* amorphous SiO2 with a surface OH density of 4.1 nm⁻², C atom (in a molecule with no bond to the surface; bonded to N and 3 C; one of 2 alike) of intact adsorbed SiH2(NHtBu)2, coverage = 0.69/nm2: HSE06 ΔSCF on r2SCAN+rVV10 geometries (remark: not checked against measurements; one small patch, and a learned potential made the glass; the surface is metastable, as it has a lower form) core-level C 1s binding-energy shift (relative to C bonded to N and 3 C in gaseous SiH2(NHtBu)2) -0.34 eV